r2SCAN meta-GGA run on barium lanthanum copper oxide (Ba2LaCu3O7) (P4mm) finished: barium 5p occupation number per atom = 5.9, barycentre of the filled part of the Ba 5p band referenced to the Fermi energy = -11.06 eV, lanthanum 5d occupation number per atom = 1.2, barycentre of the filled part of the La 5d band referenced to the Fermi energy = -3.52 eV, lanthanum 4f occupation number per atom = 0.3, barycentre of the filled part of the La 4f band referenced to the Fermi energy = -2.28 eV
r2SCAN meta-GGA run on EuPdIn (Pnma) finished: indium 5s occupation number per atom = 1.1, barycentre of the filled part of the In 5s band referenced to the Fermi energy = -5.69 eV, indium 5p occupation number per atom = 2.0, barycentre of the filled part of the In 5p band referenced to the Fermi energy = -2.31 eV
r2SCAN meta-GGA run on Ca5Ga6 intermetallic (Cmmm) finished: gallium 4s occupation number per atom = 1.3, barycentre of the filled part of the Ga 4s band referenced to the Fermi energy = -6.14 eV, gallium 4p occupation number per atom = 2.8, barycentre of the filled part of the Ga 4p band referenced to the Fermi energy = -1.84 eV
r²SCAN+rVV10 run on C18H20N8O2Pt (P-1) finished: platinum 5d occupation number per atom = 8.6, centroid of the occupied Pt 5d PDOS (E_VBM = 0) = -2.17 eV, carbon 2p occupation number per atom = 2.6, centroid of the occupied C 2p PDOS (E_VBM = 0) = -4.77 eV, oxygen 2p occupation number per atom = 4.7, centroid of the occupied O 2p PDOS (E_VBM = 0) = -3.54 eV
r2SCAN meta-GGA run on Li3LaBi2S6 (C2/m) finished: lanthanum 5d occupation number per atom = 1.8, lanthanum 4f occupation number per atom = 0.2, centroid of the occupied La 4f PDOS (E_VBM = 0) = -1.50 eV, bismuth 6s occupation number per atom = 2.0, centroid of the occupied Bi 6s PDOS (E_VBM = 0) = -9.72 eV, bismuth 6p occupation number per atom = 2.1
r2SCAN meta-GGA run on Pd4InAl3 (R3) finished: aluminum 3p occupation number per atom = 2.1, barycentre of the filled part of the Al 3p band referenced to the Fermi energy = -3.77 eV
r2SCAN meta-GGA run on Rh6CuIn5 intermetallic (Cmmm) finished: rhodium 4d occupation number per atom = 8.5, barycentre of the filled part of the Rh 4d band referenced to the Fermi energy = -2.28 eV, copper 3d occupation number per atom = 9.7, barycentre of the filled part of the Cu 3d band referenced to the Fermi energy = -2.15 eV, indium 5s occupation number per atom = 1.0, barycentre of the filled part of the In 5s band referenced to the Fermi energy = -6.76 eV
r2SCAN meta-GGA run on Cu2InSe3 (Cc) finished: copper 3d occupation number per atom = 9.7, barycentre of the filled part of the Cu 3d band referenced to the Fermi energy = -2.17 eV, indium 5s occupation number per atom = 1.1, barycentre of the filled part of the In 5s band referenced to the Fermi energy = -6.27 eV, indium 5p occupation number per atom = 1.6, selenium 4p occupation number per atom = 4.7
r2SCAN meta-GGA run on V4Ta2Ge3N3 (C2/c) finished: tantalum 5d occupation number per atom = 3.7, barycentre of the filled part of the Ta 5d band referenced to the Fermi energy = -3.99 eV, vanadium 3d occupation number per atom = 3.8, barycentre of the filled part of the V 3d band referenced to the Fermi energy = -2.64 eV, germanium 4s occupation number per atom = 1.4, barycentre of the filled part of the Ge 4s band referenced to the Fermi energy = -9.47 eV
r2SCAN meta-GGA run on scandium hafnium tantalum germanide (ScHf4TaGe4) (P4/m) finished: germanium 4s occupation number per atom = 1.3, barycentre of the filled part of the Ge 4s band referenced to the Fermi energy = -9.44 eV, germanium 4p occupation number per atom = 3.0, barycentre of the filled part of the Ge 4p band referenced to the Fermi energy = -3.42 eV
r2SCAN meta-GGA run on Ti2Tb2O5S2 (I4/mmm) finished: terbium 5d occupation number per atom = 1.6, centroid of the occupied Tb 5d PDOS (E_VBM = 0) = -3.66 eV, titanium 3d occupation number per atom = 2.0, centroid of the occupied Ti 3d PDOS (E_VBM = 0) = -4.93 eV, oxygen 2p occupation number per atom = 4.9, centroid of the occupied O 2p PDOS (E_VBM = 0) = -4.10 eV
r2SCAN meta-GGA run on AlGa2PdSc3Ge2 (Amm2) finished: germanium 4p occupation number per atom = 3.1, barycentre of the filled part of the Ge 4p band referenced to the Fermi energy = -3.58 eV
r2SCAN meta-GGA run on MnPd14In (P4/mmm) finished: indium 5p occupation number per atom = 2.0, barycentre of the filled part of the In 5p band referenced to the Fermi energy = -3.80 eV
r2SCAN meta-GGA run on Cs2NaGaF6 (R-3m) finished: cesium 5p occupation number per atom = 5.9, centroid of the occupied Cs 5p PDOS (E_VBM = 0) = -4.13 eV, gallium 4s occupation number per atom = 0.4, centroid of the occupied Ga 4s PDOS (E_VBM = 0) = -4.27 eV, gallium 4p occupation number per atom = 0.6, centroid of the occupied Ga 4p PDOS (E_VBM = 0) = -2.52 eV
r2SCAN meta-GGA run on RuMgTeO6 (P42nm) finished: oxygen 2p occupation number per atom = 5.0, centroid of the occupied O 2p PDOS (E_VBM = 0) = -3.88 eV
r2SCAN meta-GGA run on Pr(SO4)Cl (P21/c) finished: praseodymium 5d occupation number per atom = 1.1, centroid of the occupied Pr 5d PDOS (E_VBM = 0) = -3.25 eV, sulfur 3p occupation number per atom = 1.2, centroid of the occupied S 3p PDOS (E_VBM = 0) = -6.34 eV, chlorine 3p occupation number per atom = 5.4, centroid of the occupied Cl 3p PDOS (E_VBM = 0) = -1.26 eV